First-principles data

DFT (r2SCAN) predicts that AlMnPdRu [F-43m] has a number of 3d electrons per manganese atom in filled states of 5.5, a band center ε_3d − E_F of occupied Mn states of -2.92 eV, a number of 4d electrons per ruthenium atom in filled states of 7.7, a band center ε_4d − E_F of occupied Ru states of -2.22 eV, a number of 4d electrons per palladium atom in filled states of 9.3 and a band center ε_4d − E_F of occupied Pd states of -3.96 eV. r2SCAN+U predicts that BaMo2O14P4 [C2/c] has a number of 2p electrons per oxygen atom in filled states of 5.0 and a centre of gravity of the occupied O 2p states with respect to the top of the valence band of -4.42 eV. r2SCAN+rVV10 gives Ba6Se3SCl2 [C2/m] a number of 5p electrons per barium atom in filled states of 6.0, a band center ε_5p − E_F of occupied Ba states of -14.82 eV, a number of 4p electrons per selenium atom in filled states of 5.4, a band center ε_4p − E_F of occupied Se states of -3.83 eV, a number of 3p electrons per sulfur atom in filled states of 5.4 and a band center ε_3p − E_F of occupied S states of -3.97 eV. DFT (r2SCAN) predicts that B2GaNi5 [Immm] has a number of 3d electrons per nickel atom in filled states of 8.8, a band center ε_3d − E_F of occupied Ni states of -2.48 eV, a number of 4s electrons per gallium atom in filled states of 1.3, a band center ε_4s − E_F of occupied Ga states of -7.31 eV, a number of 4p electrons per gallium atom in filled states of 2.4 and a band center ε_4p − E_F of occupied Ga states of -4.19 eV. r2SCAN+rVV10 gives MnC6N2H4Br2 [P21] a number of 1s electrons per hydrogen atom in filled states of 0.6, a centre of gravity of the occupied H 1s states with respect to the top of the valence band of -6.88 eV, a number of 4p electrons per bromine atom in filled states of 5.6 and a centre of gravity of the occupied Br 4p states with respect to the top of the valence band of -2.24 eV. DFT (r2SCAN) predicts that AlGa3In4Sr2 [P-4m2] has a number of 4p electrons per gallium atom in filled states of 2.4, a band center ε_4p − E_F of occupied Ga states of -3.13 eV, a number of 3p electrons per aluminum atom in filled states of 2.1 and a band center ε_3p − E_F of occupied Al states of -3.31 eV. DFT (r2SCAN) gives Hf2RhSi2 [P4/mbm] a number of 5d electrons per hafnium atom in filled states of 3.2, a band center ε_5d − E_F of occupied Hf states of -2.79 eV, a number of 4d electrons per rhodium atom in filled states of 8.3, a band center ε_4d − E_F of occupied Rh states of -3.28 eV, a number of 3p electrons per silicon atom in filled states of 2.9 and a band center ε_3p − E_F of occupied Si states of -4.08 eV. DFT (r2SCAN) predicts that GeSi2Sn [I-42d] has a number of 4p electrons per germanium atom in filled states of 2.8, a centre of gravity of the occupied Ge 4p states with respect to the top of the valence band of -3.91 eV, a number of 3p electrons per silicon atom in filled states of 2.8 and a centre of gravity of the occupied Si 3p states with respect to the top of the valence band of -3.47 eV. r2SCAN+U gives K3O17Ti8 [Cm] a number of 3p electrons per potassium atom in filled states of 6.0, a centre of gravity of the occupied K 3p states with respect to the top of the valence band of -14.17 eV, a number of 3d electrons per titanium atom in filled states of 2.0, a centre of gravity of the occupied Ti 3d states with respect to the top of the valence band of -5.56 eV, a number of 2p electrons per oxygen atom in filled states of 4.9 and a centre of gravity of the occupied O 2p states with respect to the top of the valence band of -4.97 eV. r2SCAN+U predicts that CrLuO2 [P2/c] has a number of 2p electrons per oxygen atom in filled states of 5.0 and a centre of gravity of the occupied O 2p states with respect to the top of the valence band of -4.52 eV. DFT (r2SCAN) gives HfMo3Ta2 [P4/mmm] a number of 5d electrons per hafnium atom in filled states of 3.0, a band center ε_5d − E_F of occupied Hf states of -1.68 eV, a number of 5d electrons per tantalum atom in filled states of 3.9, a band center ε_5d − E_F of occupied Ta states of -2.02 eV, a number of 4d electrons per molybdenum atom in filled states of 5.3 and a band center ε_4d − E_F of occupied Mo states of -1.81 eV. DFT (r2SCAN) gives Al2Pt2RhZnZr3 [Amm2] a number of 4d electrons per zirconium atom in filled states of 3.0, a band center ε_4d − E_F of occupied Zr states of -2.60 eV, a number of 4d electrons per rhodium atom in filled states of 8.5, a band center ε_4d − E_F of occupied Rh states of -2.87 eV, a number of 5d electrons per platinum atom in filled states of 8.9 and a band center ε_5d − E_F of occupied Pt states of -4.20 eV. DFT (r2SCAN) predicts that Al3FeGe2Ti3 [P-62m] has a number of 4s electrons per germanium atom in filled states of 1.3, a band center ε_4s − E_F of occupied Ge states of -9.85 eV, a number of 4p electrons per germanium atom in filled states of 3.2 and a band center ε_4p − E_F of occupied Ge states of -3.89 eV. DFT (r2SCAN) predicts that CaPd4P2 [P42/mnm] has a number of 4d electrons per palladium atom in filled states of 9.3, a band center ε_4d − E_F of occupied Pd states of -3.51 eV, a number of 3p electrons per phosphorus atom in filled states of 3.8 and a band center ε_3p − E_F of occupied P states of -4.51 eV. DFT (r2SCAN) gives La3Ni2Si4Zn2 [Immm] a number of 5d electrons per lanthanum atom in filled states of 2.4, a band center ε_5d − E_F of occupied La states of -2.34 eV, a number of 4f electrons per lanthanum atom in filled states of 0.2, a band center ε_4f − E_F of occupied La states of -1.97 eV, a number of 3d electrons per nickel atom in filled states of 8.9 and a band center ε_3d − E_F of occupied Ni states of -2.06 eV. r2SCAN+rVV10 predicts that C4H14Br4N2Pb [P-1] has a number of 2p electrons per nitrogen atom in filled states of 3.9, a centre of gravity of the occupied N 2p states with respect to the top of the valence band of -8.44 eV, a number of 1s electrons per hydrogen atom in filled states of 0.6, a centre of gravity of the occupied H 1s states with respect to the top of the valence band of -6.47 eV, a number of 6s electrons per lead atom in filled states of 2.0 and a centre of gravity of the occupied Pb 6s states with respect to the top of the valence band of -6.70 eV.